DFT results

[rev-vdW-DF2] decomposition of adsorbed MoF6 to adsorbed MoF5 and adsorbed F on silicon-terminated Mo3Si(110) with 8.9 preadsorbed silicon atoms per square nanometer, supercell area of 1.35 nm² (remark: further bonds break past the saddle): length of the breaking Mo-F bond in the transition state = 2.58 Å, ν_imag of the transition state (magnitude, slab frozen) = 43 cm^-1, net atomic Bader charges summed over the adsorbate in the transition state = -1.66 e, ZPE correction to Ea,fwd = 0.01 eV